Calculated properties

- Cu<sub>2</sub>V<sub>2</sub>O<sub>7</sub> (copper(II) pyrovanadate) [#15]: DFT-r2SCAN hole eff. mass (c direction) 0.94 m0, hole mass along the b-axis 1.6 m0, hole effective mass perpendicular to the bc plane 9.1 m0
- InGeF<sub>5</sub> [#12]: r²SCAN+rVV10 energy above the convex hull 158 meV per atom, E<sub>coh</sub> 4.01 eV/atom, calculated density 4.43 g/cc
- Ba<sub>12</sub>Au<sub>5</sub>In intermetallic [#71]: DFT-r2SCAN average partial charge on barium by Bader partitioning 0.88 e, average partial charge on gold by Bader partitioning -1.58 e, average partial charge on indium by Bader partitioning -2.12 e
- NiSn<sub>2</sub> intermetallic [#225]: DFT-r2SCAN bulk elastic modulus 94 GPa
- Ge5Te4S [Imm2]: r²SCAN+rVV10 shifted to the HSE06 gap RI (long-wavelength limit) 5.89, high-frequency dielectric constant ε<sub>∞</sub> 34.7, refractive index at a wavelength of 589 nm 4.99, Δn (long-wavelength limit) 1.261, Δn at 589 nm 2.350, optical absorption edge at 1 μm⁻¹ (direct transitions only) 0.83 eV
- KIn3O2F6 [P-3m1]: DFT-r2SCAN electric field gradient V<sub>zz</sub> at F -6.49 ×10²¹ V/m², EFG asymmetry (F) 0.79
- Li2PmTbTe4 [P2/m]: r²SCAN+rVV10 average atomic basin volume of lithium from Bader analysis 4.3 Å^3, average atomic basin volume of promethium from Bader analysis 20.2 Å^3, average atomic basin volume of terbium from Bader analysis 18.2 Å^3, average atomic basin volume of tellurium from Bader analysis 46.4 Å^3
- barium lanthanum selenide (Ba<sub>5</sub>La<sub>3</sub>Se<sub>8</sub>) [#166]: r²SCAN+rVV10 Ba 5p electron count per atom (filled states) 6.0, normalized first moment of the occupied Ba 5p projected density of states about E<sub>F</sub> -14.34 eV, La 5d electron count per atom (filled states) 2.0, La 4f electron count per atom (filled states) 0.2, normalized first moment of the occupied La 4f projected density of states about E<sub>F</sub> -2.94 eV, Se 4p electron count per atom (filled states) 5.0
- PtTeSe [#156]: r²SCAN+rVV10 NN Pt–Se separation 2.58 Å, NN Pt–Te separation 2.65 Å
- beta-manganese dioxide [#136]: r²SCAN+U Mn 3d electron count per atom (filled states) 4.7, occupied Mn 3d band center relative to the valence band maximum -4.42 eV, O 2p electron count per atom (filled states) 4.9, occupied O 2p band center relative to the valence band maximum -3.42 eV
- Cr2Pd6Cu [Fmmm]: DFT-r2SCAN electronic density of states at the Fermi level N(E<sub>F</sub>) 0.76 per eV per atom
- strontium niobium fluoride (SrNbF<sub>6</sub>) [#5]: DFT-r2SCAN average spin moment per Nb atom including induced moments 1 Bohr magnetons
- magnesium manganese boride (MgMnB<sub>4</sub>) [#191]: DFT-r2SCAN heat of formation -0.25 eV/atom
- MgAu3In5 [C2/c]: DFT-r2SCAN orbital-resolved DOS at E<sub>F</sub> for Au 5d (eV⁻¹ per Au atom) 0.062, orbital-resolved DOS at E<sub>F</sub> for In 5s (eV⁻¹ per In atom) 0.076, orbital-resolved DOS at E<sub>F</sub> for In 5p (eV⁻¹ per In atom) 0.38
- VCu4ZnAl2 [P4/mmm]: DFT-r2SCAN total magnetic moment per atom 0.00 Bohr magnetons per atom
- Ag<sub>5</sub>Zn intermetallic [#189]: DFT-r2SCAN average partial charge on silver by Bader partitioning -0.06 e, average partial charge on zinc by Bader partitioning 0.32 e